Calculated properties

Rh(acac)(CO)2* → Rh(CO)2* + acac* on Rh(111)/C2H5 (5.1 C2H5 per nm²), 1.57 nm² cell, acac: acetylacetonate / rev-vdW-DF2 (remark: this method missed its lab check on clean surfaces' barriers; the barrier may be too high, as the path starts above the reactants' lowest state; a lower path may have been missed) / activation barrier from the adsorbed reactant 2.28 eV / energy of the transition state relative to the gas-phase reactant 0.62 eV
reaction MoH2(EtCp)2* → MoH(EtCp)2* + H* on Mo(110) / rev-vdW-DF2 (remark: this method missed its lab check; an adsorbate's ring lies on the surface, and has nearly left its metal; it probably has a faster way to split) / activation barrier from the adsorbed reactant 0.16 eV
decomposition of CH3OH* to CH3O* + H* over Ru(10-15) in the presence of coadsorbed cyclopentadienyl (Cp) at 1.8 nm⁻², supercell area of 1.69 nm² / r²SCAN+rVV10//rev-vdW-DF2 (remark: the same calculation in rev-vdW-DF2 missed its lab check on clean surfaces' barriers) / activation barrier from the adsorbed reactant 0.60 eV / reverse activation barrier from the separately adsorbed products 1.64 eV
the reaction Ir(cod)(Cp)* → Ir(cyclo[CCHCHCHCH])(cod)* + H* on Ir(211) precovered with 7.7 CO per nm², 1.82 nm² cell, cod: 1,5-cyclooctadiene / RPBE//rev-vdW-DF2 (remark: the saddle has no imaginary mode on a rigid slab; the barrier may be too low, as DFT didn't follow the whole path; the reactant is unbound in this method, so this means little) / activation barrier from the adsorbed reactant 1.13 eV